Calculated properties

* [Cd(H₃SiO₄)₂(H₂O)₄] (solvent: water), octahedral, singlet, ligand bound by 2 O, protonated at O ×6; ligand, in any protonation state: silicate: ωB97M-V/SMD//B3LYP-D4 with no outer waters minimum Wiberg bond index between Cd and the ligand's O atoms 0.13, maximum Wiberg bond index between Cd and ligand O 0.17, min. Cd–O(aqua) Wiberg bond order (WBO) 0.06, largest Wiberg index between cadmium and any aqua ligand 0.10
* O-deficient Ca-doped monoclinic Hf₀.₅Zr₀.₅O₂ (P21/c), 3.12% of cations replaced by Ca, 1.56% of O sites vacant to balance the dopant and 1.56% more vacant and uncompensated, no applied stress, one SQS realization with cell contents Zr₁₆Hf₁₅CaO₆₂: HSE06 (remark: not checked against measurements) direction-averaged clamped-strain static permittivity 18.1, mean electronic dielectric constant 4.49, lowest eigenvalue of the clamped static dielectric tensor 15.4, intermediate principal static κ at fixed strain 18.7, maximum principal static dielectric constant, strain-clamped 20.0
* amorphous indium-zinc oxide (1:1 In:Zn), hydroxyl's O at interstitial H (charge +1): LAK with a full core hole on r2SCAN geometries (remark: such values missed their lab check; a learned potential made the glass; some sites aren't minima in HSE06; some sites include a lasting rearrangement of the glass) change in centroid energy of an atom's O K-edge absorption on introducing the defect, average of 28 sites 1.06 eV, shift in the centre of gravity of the O K-edge absorption with respect to the same atom in the absence of the defect, minimum across 28 sites 0.74 eV, shift in the centre of gravity of the O K-edge absorption with respect to the same atom in the absence of the defect, maximum across 28 sites 1.67 eV, SD (1σ) of the shift in O K-edge XANES centroid energy over 28 sites 0.24 eV, O K-edge absorption centroid shift relative to the same atom without the defect, averaged over the 9 sites coordinated by 2 In and 1 Zn 1.06 eV, centroid shift of the O K-edge X-ray absorption, same atom with versus without the defect, mean over 8 sites bonded to 3 In 1.19 eV
* gaseous BH3(py), name: trihydrido(pyridine)boron: binary-encounter-Bethe (BEB) theory on G0W0 levels//ωB97X-D3(BJ) (remark: this method missed its lab check) peak value of the total electron ionisation cross-section Q_ion 16.2 Å²